0°-aligned WS₂ homobilayer with a lateral offset midway between those of AbA BcB and AbA CaC stacking, under a normal load of 0.5 GPa, stacking sequence read from the bottom, uppercase = anion by optB86b-vdW (remark: not checked against measurements; sensitive to the choice of valence shells) -> H − H(AbA BcB) 17.53 meV per unit cell, interlayer gap Δz between the interfacial atomic planes 3.115 angstrom
a parallel bilayer of MoS2 in AbA AbA stacking, under a vertical pressure of 8 GPa, sites lettered from the bottom, anions in capitals by HSE06-D3(BJ) on r2SCAN+rVV10 geometries (remark: not checked against measurements; sensitive to the layer spacing, which this method didn't relax) -> H − H(AbA BcB) 383.35 meV per unit cell
a parallel bilayer of H-MoTe2 midway between AbA BcB and AbA CaC stacking, under a vertical pressure of 0.5 GPa, sites lettered from the bottom, anions in capitals by rev-vdW-DF2 (remark: not checked against measurements; sensitive to the choice of valence shells) -> H − H(AbA BcB) 27.48 meV per unit cell, interlayer gap Δz between the interfacial atomic planes 3.510 angstrom
R-type MoSe₂ homobilayer with AbA AbA stacking, under a normal load of 0.5 GPa, stacking sequence read from the bottom, uppercase = anion by DFT (LDA) (remark: not checked against measurements) -> H − H(AbA BcB) 95.57 meV per unit cell, interlayer gap Δz between the interfacial atomic planes 3.699 angstrom
a parallel bilayer of WSe2 in AbA AbA stacking, under a vertical pressure of 8 GPa, sites lettered from the bottom, anions in capitals by r2SCAN+rVV10 (remark: not checked against measurements) -> H − H(AbA BcB) 331.92 meV per unit cell, interlayer gap Δz between the interfacial atomic planes 3.294 angstrom